Relaxed structures from a DFT study of interstitial Be at the perfect basal screw dislocation in GaN (P63mc)

They can include metastable forms and reference structures, such as a clean host or a free molecule. Learned potentials proposed many of the starting structures, and made any amorphous part.

The defect in the dipole's cell (BeGa288N288), relaxed in r2SCAN:
577
Lattice="16.6421 -15.5336 1.5917 16.5744 15.5336 -1.592 0 0 12.7345" pbc="T T T"
N 23.261 7.463 -0.69
Ga 10.366 8.079 -0.628
N 12.206 7.442 -0.476
Ga 21.425 8.107 -0.528
N 21.437 10.057 -0.497
Ga 12.221 10.656 -0.479
N 21.394 4.922 -0.446
Ga 12.214 5.493 -0.427
Ga 17.725 5.515 -0.355
N 17.735 7.464 -0.421
Ga 15.895 8.09 -0.406
N 15.906 10.039 -0.396
Ga 17.742 10.685 -0.396
N 15.892 4.863 -0.337
N 17.743 12.635 -0.313
Ga 15.906 13.264 -0.281
N 12.197 2.257 -0.205
N 17.704 2.276 -0.198
Ga 15.874 2.913 -0.184
Ga 17.712 0.325 0.027
Ga 22.99 0.483 0.016
N 15.893 -0.325 0.091
Ga 12.237 0.313 0.161
N 3.862 2.282 0.223
Ga 15.922 -2.274 0.269
Ga 29.72 2.889 0.28
N 12.245 -2.926 0.379
Ga 21.435 -2.242 0.352
N 10.428 -0.327 0.369
Ga 10.415 -2.27 0.53
Ga 7.606 2.908 0.564
N 7.608 4.857 0.614
N 10.403 -5.505 0.665
Ga 23.317 -4.793 0.678
N 23.316 -2.802 0.697
N 25.876 2.05 0.674
Ga 26.025 5.475 0.699
N 27.02 -5.504 0.94
Ga 6.703 -4.843 0.94
Ga 24.197 8.088 0.887
N 6.695 -2.888 0.967
Ga 27.037 -2.299 1.044
N 27.044 -0.381 0.958
Ga 24.113 2.937 0.972
N 24.19 4.885 0.952
Ga 9.438 5.492 0.96
N 9.429 7.445 0.95
N 20.493 7.488 1.078
Ga 13.136 8.078 1.123
N 13.147 10.025 1.117
Ga 20.506 10.688 1.112
N 28.871 -2.933 1.219
Ga 4.86 -2.265 1.18
N 9.388 2.246 1.232
N 13.141 4.853 1.185
N 18.645 4.883 1.24
Ga 14.975 5.499 1.246
Ga 20.475 5.544 1.152
N 14.976 7.449 1.185
Ga 18.654 8.107 1.166
N 18.665 10.055 1.187
Ga 14.981 10.674 1.197
Ga 6.648 0.356 1.324
N 20.452 2.297 1.29
N 14.986 12.624 1.292
Ga 18.665 13.273 1.286
N 4.844 -0.314 1.402
Ga 28.801 0.302 1.432
N 14.961 2.266 1.427
Ga 13.129 2.906 1.377
Ga 18.624 2.931 1.37
N 32.545 -0.32 1.491
Ga 1.153 0.332 1.503
Be 25.835 0.486 1.531
N 18.62 -0.316 1.645
Ga 20.426 0.337 1.552
Ga 14.991 0.317 1.676
N 14.987 -13.268 1.772
Ga 18.682 -12.606 1.777
N 13.169 -0.329 1.768
N 18.697 -10.656 1.931
N 15.006 -2.917 1.883
Ga 13.17 -2.277 1.942
Ga 18.687 -2.262 1.862
N 28.75 2.243 1.86
Ga 4.795 2.935 1.851
N 13.161 -10.697 2.046
Ga 15 -10.041 1.955
Ga 20.533 -10.008 2.007
N 14.999 -8.091 2.006
Ga 18.695 -7.432 2.009
N 18.702 -5.483 1.983
Ga 15.005 -4.866 1.988
N 20.532 -2.886 1.964
Ga 9.445 0.317 1.951
N 6.589 2.248 2.031
N 20.536 -8.058 2.093
Ga 13.156 -7.467 2.084
N 13.168 -5.515 2.08
Ga 20.542 -4.833 2.052
N 9.464 -2.907 2.164
Ga 26.918 2.857 2.177
Ga 6.661 5.499 2.194
N 9.462 -8.104 2.266
Ga 24.238 -7.428 2.305
N 24.258 -5.466 2.279
Ga 9.472 -4.856 2.267
Ga 24.368 -2.211 2.339
N 26.952 4.81 2.267
N 24.76 -0.305 2.447
Ga 23.058 0.531 2.357
N 7.635 -5.49 2.51
Ga 26.113 -4.864 2.535
Ga 7.643 -2.252 2.548
N 23.263 7.461 2.498
N 26.161 -2.925 2.645
N 10.382 4.848 2.59
Ga 23.252 5.506 2.57
Ga 10.373 8.068 2.557
N 23.192 2.439 2.669
N 21.397 4.923 2.74
N 12.212 7.437 2.707
Ga 21.427 8.106 2.659
N 21.436 10.057 2.688
Ga 12.23 10.655 2.71
N 3.927 -2.894 2.77
Ga 29.788 -2.277 2.842
N 7.69 -0.309 2.76
Ga 10.372 2.904 2.82
N 15.898 4.863 2.848
Ga 12.217 5.49 2.756
Ga 17.732 5.512 2.833
N 17.738 7.462 2.764
Ga 15.898 8.09 2.777
N 15.906 10.04 2.785
Ga 17.742 10.686 2.788
Ga 21.359 2.982 2.85
N 17.744 12.636 2.87
Ga 15.906 13.267 2.901
N 29.759 -0.324 3.018
Ga 3.906 0.346 3.041
N 12.197 2.257 2.978
N 17.721 2.28 2.994
Ga 15.887 2.913 3.002
N 2.085 -0.311 3.065
Ga 31.596 0.318 3.089
N 21.455 -0.285 3.168
Ga 17.751 0.332 3.234
N 17.753 -13.255 3.345
N 15.923 -0.32 3.284
Ga 12.237 0.313 3.345
Ga 15.919 -12.62 3.372
N 3.86 2.281 3.403
Ga 29.724 2.906 3.447
N 15.931 -10.672 3.531
Ga 17.768 -10.022 3.526
N 17.77 -2.899 3.47
Ga 15.93 -2.27 3.456
Ga 21.509 -2.219 3.531
N 21.461 -10.649 3.598
N 17.769 -8.072 3.595
Ga 15.927 -7.446 3.593
N 15.935 -5.496 3.58
Ga 17.774 -4.849 3.565
N 12.245 -2.926 3.562
N 10.428 -0.327 3.552
Ga 12.22 -10.059 3.657
N 12.225 -8.106 3.686
Ga 21.471 -7.423 3.697
N 21.489 -5.468 3.66
Ga 12.242 -4.873 3.675
Ga 10.414 -2.271 3.713
Ga 7.604 2.906 3.745
Ga 10.39 -7.454 3.842
N 10.402 -5.503 3.846
N 25.935 2.279 3.828
N 7.606 4.855 3.795
N 23.304 -8.081 3.871
Ga 23.328 -4.815 3.851
N 23.348 -2.844 3.862
Ga 26.025 5.491 3.887
Ga 25.593 0.347 3.967
N 27.036 -5.522 4.133
Ga 6.702 -4.842 4.123
N 6.693 -2.888 4.149
Ga 9.438 5.484 4.144
N 9.431 7.435 4.135
Ga 24.196 8.093 4.072
Ga 24.127 2.948 4.23
N 24.185 4.897 4.167
Ga 27.088 -2.272 4.306
Ga 20.489 5.535 4.346
N 20.498 7.48 4.268
Ga 13.14 8.072 4.306
N 13.155 10.017 4.303
Ga 20.507 10.689 4.296
N 28.904 -2.935 4.419
Ga 4.858 -2.265 4.362
N 9.387 2.245 4.413
N 13.143 4.851 4.369
N 18.657 4.878 4.428
Ga 14.978 5.496 4.429
N 14.98 7.445 4.369
Ga 18.658 8.103 4.35
N 18.667 10.052 4.369
Ga 14.988 10.67 4.382
Ga 6.645 0.356 4.506
N 20.481 2.3 4.49
N 15.004 12.619 4.482
Ga 18.666 13.273 4.47
N 4.841 -0.314 4.583
N 14.963 2.266 4.607
Ga 13.13 2.905 4.559
Ga 18.646 2.925 4.562
N 27.178 -0.367 4.714
N 32.541 -0.316 4.66
Ga 1.153 0.332 4.679
Ga 28.908 0.335 4.683
N 18.726 -0.301 4.829
Ga 20.575 0.357 4.758
N 14.985 -13.266 4.947
Ga 14.996 0.317 4.856
Ga 18.678 -12.607 4.956
Ga 18.715 -2.253 5.039
N 13.173 -0.329 4.95
N 28.808 2.279 5.05
Ga 4.792 2.932 5.033
N 18.694 -10.657 5.11
Ga 15.003 -10.034 5.133
N 15.007 -2.915 5.064
N 20.558 -2.878 5.13
Ga 13.171 -2.278 5.124
Ga 9.441 0.317 5.133
N 13.164 -10.68 5.22
Ga 20.532 -10.012 5.187
N 15.002 -8.085 5.187
Ga 18.696 -7.431 5.19
N 18.708 -5.481 5.163
Ga 15.008 -4.863 5.169
Ga 20.549 -4.834 5.227
N 6.588 2.247 5.214
N 20.536 -8.063 5.272
Ga 13.161 -7.458 5.264
N 13.17 -5.508 5.261
N 9.463 -2.907 5.346
Ga 26.978 2.922 5.329
Ga 9.471 -4.856 5.45
N 26.98 4.863 5.449
Ga 6.658 5.491 5.378
N 9.459 -8.09 5.451
Ga 24.237 -7.448 5.485
N 24.255 -5.493 5.458
Ga 24.333 -2.277 5.493
N 24.614 -0.358 5.497
N 7.633 -5.486 5.694
Ga 26.107 -4.896 5.715
Ga 7.642 -2.252 5.73
N 23.264 7.468 5.69
Ga 10.372 8.059 5.743
N 26.134 -2.967 5.834
N 10.381 4.845 5.775
Ga 23.26 5.52 5.768
Ga 21.427 8.109 5.846
N 7.687 -0.309 5.943
N 23.209 2.275 5.899
N 21.421 4.892 5.932
Ga 12.216 5.486 5.938
N 12.213 7.434 5.89
N 17.739 7.459 5.948
N 21.437 10.059 5.872
Ga 12.233 10.638 5.892
N 3.928 -2.893 5.954
Ga 29.814 -2.275 6.039
Ga 10.37 2.902 6.003
N 15.899 4.86 6.032
Ga 17.733 5.509 6.015
Ga 15.899 8.086 5.961
N 15.911 10.035 5.97
Ga 17.746 10.682 5.973
Ga 21.396 2.943 6.057
N 17.753 12.632 6.056
Ga 15.918 13.263 6.09
N 2.084 -0.31 6.245
N 29.848 -0.326 6.248
Ga 3.906 0.346 6.223
N 12.195 2.256 6.159
N 17.721 2.275 6.17
Ga 15.887 2.91 6.182
Ga 31.652 0.323 6.293
N 21.487 -0.311 6.437
Ga 17.771 0.327 6.394
Ga 26.207 0.271 6.41
N 17.754 -13.255 6.525
Ga 15.922 -12.618 6.549
N 15.936 -0.32 6.456
Ga 12.232 0.312 6.523
Ga 23.26 0.396 6.503
N 17.777 -2.9 6.639
Ga 15.935 -2.271 6.633
N 3.859 2.281 6.587
Ga 29.756 2.912 6.639
N 15.931 -10.669 6.711
Ga 17.769 -10.023 6.707
Ga 17.776 -4.85 6.743
N 12.243 -2.926 6.743
Ga 21.487 -2.266 6.729
N 10.424 -0.327 6.733
N 21.458 -10.652 6.781
Ga 12.243 -10.038 6.841
N 17.77 -8.073 6.775
Ga 15.929 -7.444 6.775
N 15.937 -5.495 6.762
N 21.474 -5.483 6.841
N 12.235 -8.089 6.869
Ga 21.464 -7.436 6.879
Ga 12.243 -4.872 6.858
Ga 10.413 -2.271 6.895
N 26.034 2.222 6.926
Ga 7.604 2.905 6.93
Ga 10.395 -7.451 7.026
N 10.402 -5.5 7.031
Ga 23.316 -4.853 7.027
N 23.314 -2.898 7.018
N 7.605 4.854 6.981
N 23.299 -8.09 7.054
Ga 26.043 5.498 7.068
N 27.034 -5.531 7.321
Ga 6.702 -4.839 7.307
N 6.693 -2.885 7.333
N 24.211 4.86 7.342
Ga 9.438 5.482 7.329
N 9.429 7.432 7.32
Ga 24.2 8.104 7.258
Ga 24.213 2.908 7.4
N 20.498 7.472 7.448
Ga 4.859 -2.264 7.546
Ga 27.074 -2.34 7.471
Ga 20.49 5.524 7.524
Ga 13.139 8.068 7.49
Ga 18.659 8.1 7.533
N 13.155 10.013 7.489
Ga 20.508 10.69 7.481
N 28.904 -2.952 7.601
N 9.387 2.245 7.598
N 13.139 4.852 7.553
N 18.655 4.875 7.611
Ga 14.974 5.495 7.61
N 14.978 7.444 7.552
N 18.67 10.049 7.555
Ga 14.99 10.664 7.566
Ga 6.645 0.356 7.69
N 20.463 2.281 7.672
Ga 13.125 2.905 7.74
Ga 18.635 2.923 7.742
N 15.005 12.611 7.665
Ga 18.671 13.272 7.657
N 27.191 -0.418 7.811
N 4.84 -0.312 7.766
N 14.956 2.264 7.784
N 32.572 -0.321 7.864
Ga 1.173 0.333 7.872
Ga 28.949 0.303 7.879
N 18.687 -0.314 8.013
Ga 14.985 0.315 8.023
Ga 20.511 0.341 7.978
N 15.014 -13.262 8.139
Ga 18.677 -12.608 8.139
N 13.164 -0.33 8.126
N 15.006 -2.917 8.24
Ga 18.694 -2.266 8.225
N 28.831 2.25 8.233
Ga 4.792 2.933 8.219
N 18.691 -10.658 8.294
Ga 15.013 -10.033 8.32
N 18.698 -5.489 8.347
N 20.533 -2.897 8.318
Ga 13.169 -2.279 8.305
Ga 9.442 0.317 8.317
N 13.176 -10.676 8.409
Ga 20.53 -10.018 8.372
N 15.007 -8.084 8.371
Ga 18.692 -7.438 8.374
N 13.17 -5.506 8.446
Ga 15.009 -4.865 8.351
Ga 20.538 -4.851 8.413
N 24.359 -0.325 8.4
N 6.587 2.247 8.399
N 20.532 -8.07 8.456
Ga 13.166 -7.454 8.45
N 9.464 -2.905 8.531
Ga 27.005 2.898 8.481
N 9.461 -8.086 8.638
N 24.24 -5.509 8.641
Ga 9.474 -4.854 8.634
Ga 24.266 -2.262 8.621
N 26.988 4.841 8.626
Ga 6.659 5.492 8.566
Ga 24.232 -7.46 8.67
N 7.635 -5.479 8.878
Ga 26.081 -4.902 8.889
Ga 7.643 -2.252 8.915
Ga 23.261 5.515 8.932
N 23.265 7.464 8.863
Ga 10.365 8.068 8.927
N 26.074 -2.965 8.986
N 23.194 2.261 9.046
N 10.38 4.846 8.961
Ga 21.428 8.108 9.024
N 3.931 -2.893 9.139
N 7.688 -0.308 9.127
N 21.419 4.89 9.111
Ga 12.213 5.49 9.123
N 12.207 7.438 9.075
N 17.736 7.46 9.129
Ga 15.897 8.086 9.145
N 21.438 10.057 9.055
Ga 12.225 10.636 9.074
Ga 29.815 -2.295 9.222
Ga 26.056 0.28 9.232
Ga 10.37 2.903 9.188
Ga 21.385 2.94 9.229
N 15.892 4.862 9.214
Ga 17.725 5.511 9.194
N 15.91 10.034 9.156
Ga 17.745 10.682 9.156
N 17.751 12.631 9.24
N 12.196 2.256 9.343
N 17.699 2.275 9.344
Ga 15.916 13.261 9.275
N 2.093 -0.312 9.438
N 29.861 -0.349 9.437
Ga 3.912 0.347 9.412
Ga 15.871 2.913 9.361
Ga 31.66 0.318 9.482
N 15.892 -0.327 9.629
N 21.425 -0.316 9.618
Ga 17.708 0.326 9.561
N 17.764 -13.255 9.716
Ga 15.932 -12.617 9.744
Ga 12.234 0.311 9.706
Ga 23.219 0.368 9.712
N 17.761 -2.912 9.822
Ga 15.923 -2.275 9.816
N 3.863 2.282 9.774
Ga 29.748 2.896 9.832
N 15.933 -10.669 9.901
Ga 17.771 -10.024 9.895
N 15.93 -5.5 9.947
Ga 17.77 -4.859 9.929
N 12.245 -2.926 9.927
Ga 21.451 -2.268 9.918
N 10.426 -0.327 9.917
N 21.457 -10.65 9.967
Ga 12.249 -10.045 10.025
N 17.769 -8.076 9.962
Ga 15.927 -7.448 9.963
N 21.467 -5.495 10.024
Ga 12.244 -4.873 10.044
N 12.236 -8.096 10.053
Ga 21.462 -7.442 10.063
Ga 10.415 -2.27 10.079
N 25.983 2.197 10.065
Ga 7.605 2.907 10.116
N 23.3 -8.088 10.245
Ga 10.398 -7.454 10.213
N 10.404 -5.503 10.215
Ga 23.301 -4.854 10.204
N 23.282 -2.9 10.182
N 7.606 4.856 10.167
Ga 26.045 5.476 10.249
Ga 24.202 8.09 10.439
N 27.019 -5.516 10.501
Ga 6.703 -4.839 10.493
N 6.695 -2.886 10.519
Ga 24.175 2.948 10.528
N 24.206 4.889 10.504
Ga 9.437 5.489 10.513
N 9.424 7.443 10.504
Ga 27.045 -2.36 10.589
N 20.494 7.479 10.625
Ga 4.861 -2.264 10.732
N 27.113 -0.421 10.679
N 13.138 4.853 10.737
Ga 20.478 5.534 10.696
N 14.976 7.447 10.736
Ga 13.136 8.074 10.675
Ga 18.655 8.103 10.716
N 13.15 10.019 10.672
N 18.667 10.051 10.738
Ga 14.984 10.667 10.748
Ga 20.507 10.689 10.664
N 28.881 -2.954 10.775
N 9.388 2.246 10.783
N 20.425 2.288 10.835
N 18.643 4.881 10.789
Ga 14.972 5.498 10.795
N 14.992 12.615 10.844
Ga 18.668 13.272 10.84
Ga 6.648 0.356 10.875
Ga 13.124 2.906 10.926
Ga 18.607 2.932 10.915
N 4.844 -0.313 10.954
Ga 28.887 0.278 11.016
N 14.956 2.265 10.972
N 32.569 -0.324 11.054
Ga 1.169 0.333 11.06
Ga 20.385 0.341 11.103
N 18.584 -0.325 11.166
Ga 14.981 0.315 11.215
N 15.01 -13.267 11.328
Ga 18.682 -12.606 11.328
N 13.161 -0.33 11.314
N 15.003 -2.919 11.429
Ga 18.678 -2.27 11.406
N 28.788 2.221 11.415
Ga 4.795 2.935 11.404
N 18.695 -10.656 11.482
Ga 15.008 -10.039 11.509
N 18.692 -5.494 11.534
Ga 15.006 -4.868 11.538
N 20.515 -2.924 11.499
Ga 13.168 -2.278 11.491
N 24.219 -0.313 11.491
Ga 9.445 0.318 11.502
N 13.169 -10.693 11.6
Ga 20.533 -10.013 11.56
N 15.002 -8.09 11.558
N 20.534 -8.063 11.649
Ga 13.16 -7.464 11.639
Ga 18.69 -7.44 11.561
N 13.168 -5.514 11.633
Ga 20.534 -4.86 11.597
N 6.59 2.248 11.584
N 9.465 -2.907 11.715
Ga 26.951 2.812 11.668
Ga 6.661 5.5 11.749
N 9.467 -8.103 11.822
N 24.23 -5.476 11.834
Ga 9.474 -4.856 11.818
Ga 24.211 -2.263 11.791
N 26.954 4.767 11.824
Ga 24.229 -7.437 11.86
N 7.637 -5.488 12.06
Ga 26.074 -4.87 12.072
N 26.054 -2.917 12.148
Ga 7.644 -2.252 12.1
Ga 26.01 0.11 12.076
N 23.161 2.387 12.126
N 10.381 4.849 12.143
Ga 23.25 5.511 12.109
N 3.929 -2.894 12.322
N 7.691 -0.308 12.312
Ga 29.798 -2.289 12.397
Ga 10.371 2.905 12.373
Ga 21.346 2.98 12.377
N 2.09 -0.312 12.624
N 29.81 -0.343 12.591
Ga 3.91 0.346 12.596
N 21.217 -0.351 12.669
Ga 31.621 0.315 12.654
N 17.76 -13.255 12.901
Ga 15.927 -12.621 12.932
N 17.762 -2.907 13.015
N 15.932 -10.673 13.087
Ga 17.769 -10.024 13.081
N 17.767 -8.075 13.149
Ga 15.926 -7.449 13.148
N 15.931 -5.5 13.133
Ga 17.77 -4.855 13.115
N 21.461 -10.649 13.152
Ga 12.224 -10.074 13.213
N 12.224 -8.118 13.238
N 21.483 -5.465 13.216
Ga 12.243 -4.873 13.228
Ga 21.47 -7.421 13.252
N 23.302 -8.079 13.43
Ga 10.393 -7.456 13.396
